First-principles data

compound; system; functional; remark; bond dissociation energy at 0 K [eV]
gas-phase dissociation La(SMe)3 → La(SMe)2 + SMe; -; r²SCAN-D4//ωB97X-D3(BJ); not checked against measurements; 3.73
the gas-phase dissociation CH2=CHCN → CHCHCN + H; parent molecule: acrylonitrile; CCSD(T)//ωB97X-D3(BJ); not checked against measurements; 4.83
CHFCl + F channel of gas-phase CHF2Cl dissociation; -; ωB97M-V//ωB97X-D3(BJ); not checked against measurements; 5.07
gas-phase HfCl homolysis to Hf and Cl; -; r²SCAN-D4//ωB97X-D3(BJ); "not checked against measurements; an atom's spin-orbit lowering may be too small"; 5.12
the gas-phase dissociation HfCp2H → HfCpH + Cp; -; PBE0-D3(BJ)//ωB97X-D3(BJ); "not checked against measurements; a ground state's spin is unsure; a structure keeps a stray imaginary mode"; 4.86
gas-phase dissociation HfCl2(OMe) → HfCl(OMe) + Cl; -; PBE0-D3(BJ)//ωB97X-D3(BJ); "not checked against measurements; the spin-orbit correction may lower a closed shell slightly too much"; 5.28
the gas-phase dissociation RhMeF2 → RhMeF + F; -; CCSD(T)//ωB97X-D3(BJ); not checked against measurements; 4.13
gas-phase dissociation BHMe2 → BMe2 + H; -; r²SCAN-D4//ωB97X-D3(BJ); not checked against measurements; 4.19
SnCl3 + Cl channel of gas-phase SnCl4 dissociation; -; B2GP-PLYP-D3(BJ)//ωB97X-D3(BJ); not checked against measurements; 3.49
AlBr + F channel of gas-phase AlFBr dissociation; -; B2GP-PLYP-D3(BJ)//ωB97X-D3(BJ); not checked against measurements; 4.65
the gas-phase dissociation ZrF2Cl → ZrFCl + F; -; ωB97M-V//ωB97X-D3(BJ); not checked against measurements; 6.90
CHF + Br channel of gas-phase CHFBr dissociation; -; CCSD(T)//ωB97X-D3(BJ); not checked against measurements; 2.67
gas-phase dissociation ReO2Me → Re(O)Me + O; -; ωB97M-V//ωB97X-D3(BJ); not checked against measurements; 6.69
SbO + O channel of gas-phase SbO2 dissociation; -; B2GP-PLYP-D3(BJ)//ωB97X-D3(BJ); not checked against measurements; 2.89
NiCl(AsH3) + Cl channel of gas-phase NiCl2(AsH3) dissociation; -; B2GP-PLYP-D3(BJ)//ωB97X-D3(BJ); not checked against measurements; 2.37
gas-phase dissociation In(allyl)2 → In(allyl) + allyl; -; B2GP-PLYP-D3(BJ)//ωB97X-D3(BJ); "not checked against measurements; a structure keeps a stray imaginary mode"; 0.27
bond scission in a free SiCl(NH3) molecule to form SiCl and NH3; -; CCSD(T)//ωB97X-D3(BJ); not checked against measurements; 0.81
POCl + Cl channel of gas-phase POCl2 dissociation; -; r²SCAN-D4//ωB97X-D3(BJ); not checked against measurements; 1.97
gas-phase dissociation MoCp2Cl → MoCpCl + Cp; -; B2GP-PLYP-D3(BJ)//ωB97X-D3(BJ); not checked against measurements; 3.84
gas-phase dissociation Ta(OMe)4 → Ta(OMe)3 + OCH3; -; ωB97M-V//ωB97X-D3(BJ); not checked against measurements; 3.72
GaCl + F channel of gas-phase GaFCl dissociation; -; ωB97M-V//ωB97X-D3(BJ); not checked against measurements; 3.01
gas-phase dissociation Zn(OH)(dmap) → Zn(OH) + dmap; dmap: 1-dimethylamino-2-propoxo; B2GP-PLYP-D3(BJ)//ωB97X-D3(BJ); not checked against measurements; 4.39
the gas-phase dissociation VI3 → VI2 + I; -; ωB97M-V//ωB97X-D3(BJ); not checked against measurements; 1.81
gas-phase dissociation SiH3(NEtMe) → SiH2(NEtMe) + H; -; r²SCAN-D4//ωB97X-D3(BJ); not checked against measurements; 3.56